Computed values

formula	space group	system	theory	remark	result
(10-10)-oriented Ba2PdSn6 surface	#164	thickness t = 11.9 Å	r²SCAN+SOC	doubtful	density of states within about 0.2 eV of the Fermi level 0.301 states/eV per atom
(101)-oriented Fe2PtAl3 surface	#123	thickness t = 11.0 Å	SOGGA	-	density of states within about 0.2 eV of the Fermi level 0.713 states/eV per atom; spin polarisation near the Fermi level -23.64 %; largest spin moment on one atom 2.683 μB